DFT results

r²SCAN+rVV10 run on C12H8MnN2Se3Sn (P-1) finished: K/G = 2.36, speed of sound (longitudinal) = 2.70 km s⁻¹, transverse acoustic velocity = 1.40 km s⁻¹, v_m = 1.57 km s⁻¹, θ_D = 194 K, theoretical minimum κ_L = 0.53 W/(m·K)